{"formula": "intermediate complex in the ligand exchange MoOCl3 + BH3 → MoH(O)Cl2 + BH2Cl in the gas phase", "case": "doublet, with both the old and the new bonds", "xc": "PW6B95-D3(BJ)//ωB97X-D3(BJ)", "remark": "not checked against measurements", "relative enthalpy at 298 K (vs. separated reactants) [kJ mol⁻¹]": -104.0}
{"formula": "intermediate complex in the ligand exchange NbF5 + AlCl3 → NbClF4 + AlCl2F in the gas phase", "case": "S = 0, new bonds formed and old bonds not yet broken", "xc": "PBE0-D3(BJ)//ωB97X-D3(BJ)", "remark": "not checked against measurements", "relative enthalpy at 298 K (vs. separated reactants) [kJ mol⁻¹]": -112.4}
{"formula": "reactant complex of the gas-phase abstraction Ru(dmpd)2 + H → Ru(CH3C(CH2)CHC(CH2)CH2)(dmpd) + H2", "case": "doublet; dmpd: 2,4-dimethylpentadienyl", "xc": "ωB97M-V//ωB97X-D3(BJ)", "remark": "not checked against measurements", "relative enthalpy at 298 K (vs. separated reactants) [kJ mol⁻¹]": -68.9}
{"formula": "product-side complex on the gas-phase ligand-exchange pathway from BBr3 + Zn(C2H5)2 to BBr2CH2CH3 + Zn(C2H5)Br", "case": "calculated as a singlet", "xc": "r2SCAN-D4//ωB97X-D3(BJ)", "remark": "not checked against measurements", "relative enthalpy at 298 K (vs. separated reactants) [kJ mol⁻¹]": -165.3}
{"formula": "the reactant complex of the gas-phase ligand exchange Rh(CH2CHCH2)(CO)2 + BH3 → RhH(CO)2 + BH2CH2CHCH2", "case": "singlet", "xc": "PW6B95-D3(BJ)//ωB97X-D3(BJ)", "remark": "not checked against measurements", "relative enthalpy at 298 K (vs. separated reactants) [kJ mol⁻¹]": -48.5}
{"formula": "reactant complex of the gas-phase protolysis MoO2Br2 + (CH3)2NNH2 → MoO2(CH3N(CH3)NH)Br + HBr", "case": "calculated as a singlet", "xc": "r2SCAN-D4//ωB97X-D3(BJ)", "remark": "not checked against measurements", "relative enthalpy at 298 K (vs. separated reactants) [kJ mol⁻¹]": -82.0}
{"formula": "pre-reactive complex for gas-phase ligand exchange between PtF6 and Si2H6 to form PtHF5 and SiH3SiH2F", "case": "triplet spin state", "xc": "PW6B95-D3(BJ)//ωB97X-D3(BJ)", "remark": "not checked against measurements; strong spin-orbit coupling is left out", "relative enthalpy at 298 K (vs. separated reactants) [kJ mol⁻¹]": -237.2}
{"formula": "the reactant complex of the gas-phase protolysis MoCl5 + H2O2 → Mo(OOH)Cl4 + HCl", "case": "doublet", "xc": "PW6B95-D3(BJ)//ωB97X-D3(BJ)", "remark": "not checked against measurements", "relative enthalpy at 298 K (vs. separated reactants) [kJ mol⁻¹]": -52.8}
{"formula": "an intermediate of the gas-phase ligand exchange In(CH3)3 + AlH3 → InH(CH3)2 + AlH2(CH3)", "case": "singlet, with both the old and the new bonds", "xc": "PBE0-D3(BJ)//ωB97X-D3(BJ)", "remark": "not checked against measurements", "relative enthalpy at 298 K (vs. separated reactants) [kJ mol⁻¹]": -114.8}
{"formula": "the reactant complex of the gas-phase silylation Ni(acac)2 + Si2H6 → Ni(SiH3)(acac) + SiH3OC(CH3)(CHC(CH3)(O))", "case": "triplet; acac: acetylacetonate", "xc": "ωB97M-V//ωB97X-D3(BJ)", "remark": "not checked against measurements; a ground state's spin is unsure", "relative enthalpy at 298 K (vs. separated reactants) [kJ mol⁻¹]": -25.2}
{"formula": "reactant complex of the gas-phase oxidative addition Ir(EtCp) + SiH2Cl2 → IrH(SiHCl2)(EtCp)", "case": "triplet spin state", "xc": "PBE0-D3(BJ)//ωB97X-D3(BJ)", "remark": "not checked against measurements; strong spin-orbit coupling is left out", "relative enthalpy at 298 K (vs. separated reactants) [kJ mol⁻¹]": -120.1}
{"formula": "pre-reaction complex for the gas-phase abstraction reaction IrH(CO)4 + CH3 → Ir(CO)4 + CH4", "case": "total electron spin 1/2", "xc": "r2SCAN-D4//ωB97X-D3(BJ)", "remark": "not checked against measurements; strong spin-orbit coupling is left out", "relative enthalpy at 298 K (vs. separated reactants) [kJ mol⁻¹]": -0.7}
{"formula": "product complex of the gas-phase reaction Ru(dmpd)2 + Si(NH2)4 → Ru(NHSi(NH2)3)(dmpd) + Hdmpd", "case": "singlet; second reactant: a molecular model of an amino group; surface modeled: silicon nitride; Hdmpd: 2,4-dimethyl-1,3-pentadiene, dmpd: 2,4-dimethylpentadienyl", "xc": "ωB97M-V//ωB97X-D3(BJ)", "remark": "not checked against measurements", "relative enthalpy at 298 K (vs. separated reactants) [kJ mol⁻¹]": 65.3}
{"formula": "product-side complex on the gas-phase ligand-exchange pathway from InCl3 + Al(CH3)3 to In(CH3)Cl2 + Al(CH3)2Cl", "case": "calculated as a singlet", "xc": "r2SCAN-D4//ωB97X-D3(BJ)", "remark": "not checked against measurements", "relative enthalpy at 298 K (vs. separated reactants) [kJ mol⁻¹]": -199.7}
{"formula": "pre-reaction complex for the gas-phase abstraction reaction TiBr4 + CH3 → TiBr3 + CH3Br", "case": "total electron spin 1/2", "xc": "PBE0-D3(BJ)//ωB97X-D3(BJ)", "remark": "not checked against measurements", "relative enthalpy at 298 K (vs. separated reactants) [kJ mol⁻¹]": -4.7}
{"formula": "the reactant complex of the gas-phase reaction CH3CH2OH + Si(OCH3)(OSiH3)3 → CH3OH + Si(OSiH3)3(OCH2CH3)", "case": "singlet; second reactant: a molecular model of a methoxy group; surface modeled: silica", "xc": "r2SCAN-D4//ωB97X-D3(BJ)", "remark": "not checked against measurements", "relative enthalpy at 298 K (vs. separated reactants) [kJ mol⁻¹]": -30.6}
{"formula": "intermediate of the gas-phase ligand exchange Rh(Me-amd)(CO)2 + BH3 → RhH(CO)2 + BH2N(C(CH3)(NCH3))(CH3)", "case": "singlet, with both the old and the new bonds; Me-amd: N,N'-dimethylacetamidinate", "xc": "r2SCAN-D4//ωB97X-D3(BJ)", "remark": "not checked against measurements", "relative enthalpy at 298 K (vs. separated reactants) [kJ mol⁻¹]": -233.5}
{"formula": "product complex of the gas-phase ligand exchange Ru(C2H5)Cp(CO)2 + AlH(CH3)2 → RuHCp(CO)2 + Al(C2H5)(CH3)2", "case": "calculated as a singlet", "xc": "r2SCAN-D4//ωB97X-D3(BJ)", "remark": "not checked against measurements", "relative enthalpy at 298 K (vs. separated reactants) [kJ mol⁻¹]": -102.2}
{"formula": "the reactant complex of the gas-phase protolysis SiF4 + N2H4 → SiF3NHNH2 + HF", "case": "singlet", "xc": "PW6B95-D3(BJ)//ωB97X-D3(BJ)", "remark": "not checked against measurements", "relative enthalpy at 298 K (vs. separated reactants) [kJ mol⁻¹]": -44.4}
{"formula": "reactant complex of the gas-phase reaction Ru(EtCp)(dmpd) + Si(OH)4 → Ru(OSi(OH)3)(EtCp) + Hdmpd", "case": "singlet; second reactant: a molecular model of a silanol, in a model with no Si-H; surface modeled: silica; Hdmpd: 2,4-dimethyl-1,3-pentadiene, dmpd: 2,4-dimethylpentadienyl", "xc": "r2SCAN-D4//ωB97X-D3(BJ)", "remark": "not checked against measurements", "relative enthalpy at 298 K (vs. separated reactants) [kJ mol⁻¹]": -38.0}
{"formula": "the product complex of the gas-phase protolysis Ir(C2H4)2Cp + CH3OH → Ir(C2H4)2(CH3O) + CpH", "case": "singlet", "xc": "r2SCAN-D4//ωB97X-D3(BJ)", "remark": "not checked against measurements", "relative enthalpy at 298 K (vs. separated reactants) [kJ mol⁻¹]": 59.7}
{"formula": "product-side complex on the gas-phase ligand-exchange pathway from MoO2Cl2 + Zn(C2H5)2 to MoO2(C2H5)Cl + Zn(C2H5)Cl", "case": "calculated as a singlet", "xc": "PW6B95-D3(BJ)//ωB97X-D3(BJ)", "remark": "not checked against measurements", "relative enthalpy at 298 K (vs. separated reactants) [kJ mol⁻¹]": -103.3}
{"formula": "gas-phase adduct of AlF3 with HI preceding protonolysis to AlF2I and HF", "case": "calculated as a singlet", "xc": "ωB97M-V//ωB97X-D3(BJ)", "remark": "not checked against measurements", "relative enthalpy at 298 K (vs. separated reactants) [kJ mol⁻¹]": -41.9}
{"formula": "intermediate complex in the ligand exchange Ni(CH2CHCH2)2 + BH3 → NiH(CH2CHCH2) + BH2CH2CHCH2 in the gas phase", "case": "S = 0, new bonds formed and old bonds not yet broken", "xc": "PBE0-D3(BJ)//ωB97X-D3(BJ)", "remark": "not checked against measurements", "relative enthalpy at 298 K (vs. separated reactants) [kJ mol⁻¹]": -119.2}